Computed values

Compound	Space group	System	Functional	Remark	Result
AsNbPTa	Cc, No. 9	Si_As defect (site 1 of 2), 1 out of 8	PBEsol	-	calculated electronic gap between occupied and empty levels 0.000 eV
AlAs3In3P	Pm, No. 6	Cd_Al defect, 1 out of 4	SOGGA	-	calculated electronic gap between occupied and empty levels 0.000 eV
ordered Sn0.1875Si0.3125Ge0.5	Pm, No. 6	Bi_Sn defect (site 1 of 3), 1 out of 6	r2SCAN	-	calculated electronic gap between occupied and empty levels 0.000 eV
stannite-type Cu2HgSnTe4	-	Mg_Hg defect, 1 out of 4	r2SCAN	-	calculated electronic gap between occupied and empty levels 0.000 eV
AgAlO2	Pna21	P substituting for O (3-fold site), 1 in 16	PBEsol	-	calculated electronic gap between occupied and empty levels 0.072 eV
BaCuO7P2	P-1, No. 2	-	HSE12	-	calculated electronic gap between occupied and empty levels 4.995 eV; maximum atom-resolved spin moment 0.824 μB
AgAsCuO4	I-4, No. 82	neutral Ag_Cu defect, 28 atoms per supercell	r2SCAN	doubtful	calculated electronic gap between occupied and empty levels 0.237 eV
InNa3O8P2	C2/m, No. 12	Sn_P defect, 1 out of 8	r2SCAN0	-	calculated electronic gap between occupied and empty levels 3.869 eV; total magnetization of the cell 1 μB; maximum atom-resolved spin moment 0.836 μB
Cd3O7Zn4	Cm, No. 8	Al_Zn defect (site 3 of 4), 1 out of 12	LDA	-	calculated electronic gap between occupied and empty levels 0.000 eV
MgPb3S4	C2/m, No. 12	-	SCAN+rVV10	-	calculated electronic gap between occupied and empty levels 0.172 eV
Mo2VReTe8	Imm2	neutral Te vacancy (site 4 of 4), 24-atom cell	rev-vdW-DF2	doubtful: the moment doesn't fit the electron count, so bands are partly filled on this k-mesh	calculated electronic gap between occupied and empty levels 0.000 eV
double perovskite calcium orthotellurate	-	As_O defect (site 2 of 3), 1 out of 24	DD-r2SCANH	-	calculated electronic gap between occupied and empty levels 2.951 eV; total magnetization of the cell 1 μB; maximum atom-resolved spin moment 0.443 μB
AuAgC4N4	P2/c	Hg substituting for Ag, 1 in 4	DD-r2SCANH	-	calculated electronic gap between occupied and empty levels 3.177 eV; total magnetization of the cell 1 μB; maximum atom-resolved spin moment 0.341 μB
B2GaP3	Cm, No. 8	S_P defect (site 2 of 6), 1 out of 12	AM05	-	calculated electronic gap between occupied and empty levels 0.000 eV
Ge3Si2Sn	Cc, No. 9	Bi_Sn defect, 1 out of 6	PBEsol	-	calculated electronic gap between occupied and empty levels 0.000 eV
BaMgLaRuO6	I-4	-	PBEsol	not the ground state	calculated electronic gap between occupied and empty levels 0.178 eV